TaTiGe₂Si₂ (F222, No. 22) was studied in PET-OMat-S (machine-learned potential), where its atomic volume equals 15.4 Å3/atom.
AlGaP₂ (P3m1, No. 156) (at 10 GPa) was studied in MACE-MPA-0 (machine-learned potential), where its atomic volume equals 19.1 Å3/atom.